{"formula": "hydroxylated (101) face of α-cristobalite (SiO2) bearing 4.9 Q³ silanols per nm²", "case": "etch step (*O)3Si(CH3) + HCl(g) → (*O)2SiCl(CH3) + *OH (HCl breaking the Si-O back bond), simulation box with 1.63 nm² in-plane area", "xc": "transition-state theory on HSE06-D3(BJ)//r2SCAN+rVV10 with a CCSD(T) cluster correction", "remark": "r2SCAN+rVV10 missed its lab check on barriers", "log₁₀ of the barrier-crossing rate (s⁻¹ per free site) from the gas phase at 25 °C and 1 Torr": -25.3, "log₁₀ of the barrier-crossing rate (s⁻¹ per free site) from the gas phase at 250 °C and 1 Torr": -13.5, "log₁₀ of the barrier-crossing rate (s⁻¹ per free site) from the gas phase at 600 °C and 1 Torr": -7.2, "log10 of the rate constant in s⁻¹ for reaction from the adsorbed state at 25 °C": -22.6, "log10 of the rate constant in s⁻¹ for reaction from the adsorbed state at 250 °C": -7.9, "log10 of the rate constant in s⁻¹ for reaction from the adsorbed state at 600 °C": -0.1}
{"formula": "H-terminated Si(001)-(2×1) under +1.5% in-plane strain", "case": "reaction Si2H6(g) + H* → SiH3* + SiH4(g) (exchange with a surface group; the molecule's Si atom gives one of its own H atoms to the leaving group, and takes the surface's) at a surface Si atom, slab model with a 2.44 nm² lateral cell", "xc": "transition-state theory on rev-vdW-DF2//r2SCAN+rVV10", "remark": "not checked against measurements", "log10 r (r in s⁻¹ per free site), from the gas phase at 1 Torr and 400 °C": -8.6, "log10 r (r in s⁻¹ per free site), from the gas phase at 1 Torr and 600 °C": -6.0, "log10 r (r in s⁻¹ per free site), from the gas phase at 1 Torr and 800 °C": -4.4, "log10 r (r in s⁻¹ per free site), from the gas phase at 1 Torr and 1000 °C": -3.2, "log10 of the rate constant in s⁻¹ from the adsorbed state at 400 °C": -0.5, "log10 of the rate constant in s⁻¹ from the adsorbed state at 600 °C": 2.5}